r²SCAN+rVV10 gives tetragonal Ga₃Ir₂Ru₂Hf (P-4m2, No. 115) a formation energy of -0.7 eV per atom.